First-principles data

crystal & symmetry & case & functional & remark & static relative permittivity & experiment \\
\hline
trigonal CaMg₅P₄ & P3̄m1 & - & PBEsol & - & 18 & - \\
tetragonal ordered Ga₀.₂Al₀.₈As & I4̄ & - & PBEsol & - & 12 & - \\
scheelite-type LaAsO₄ & - & P = 1.5 GPa & r²SCAN & - & 14 & - \\
monoclinic Ba₂CN₂Br₂ & C2/m & -1% equibiaxial strain in (001) & r2SCAN+D4 & - & 8 & - \\
orthorhombic LaYO₃ & - & +2.4% equibiaxial strain in (001) & r²SCAN & - & 35 & LaYO3 (Pnma): static permittivity 29 (film, La2O3 and Y2O3 combined 1:1) \\
rhombohedral Rb₂InBiI₆ & R3̄ & - & PBEsol & doubtful & 19 & - \\
Ba2LaTaO6 & R-3 & -2% biaxial strain in the (0001) plane & r2SCAN+D3(BJ)-ATM & - & 53 & unstrained Ba2LaTaO6 (phase not stated): static permittivity 37.1 (ceramic, microwave frequency) \\
monoclinic BiSb₃O₈ & C2 & (001) plane strained biaxially by +3%, remaining dimensions unchanged & r²SCAN & - & 23 & - \\
trigonal RbHgScF₆ & P312 & - & r²SCAN & - & 8 & - \\
trigonal RbK₂I₃ & P3̄m1 & - & PBEsol & - & 5 & - \\
monoclinic Y₃Tl₃S₃TeSe₂ & Cm & - & r²SCAN & - & 23 & - \\
Zn4S2SeTe & Pm & +1.6% uniaxial strain along [100], other dimensions held & r²SCAN & - & 10 & - \\
monoclinic InGaV₂O₈ & C2/m & - & PBEsol & - & 10 & - \\
rhombohedral LiH₃N₃C₃O₃Cl & R3m & - & r²SCAN & - & 4 & - \\
orthorhombic CdY₂O₄ & Cmcm & - & PBEsol & - & 33 & - \\
trigonal KRb₃SeSO₆ & P3m1 & - & r²SCAN & - & 6 & - \\